First-principles data

When a 2D sheet of 1T-TiSe2 (2 layers) is calculated with PBE, the work function is 5.33 eV.
When InGaS3 [R3c] is calculated with PET-MAD-S 1.6 (machine-learned potential), the elastic constant C44 is 6.03 GPa, the Poisson's ratio (Hill average) is 0.410, the longitudinal speed of sound in a polycrystal is 4.505 km/s, the transverse speed of sound in a polycrystal is 1.761 km/s and the elastic Debye temperature is 218.3 K.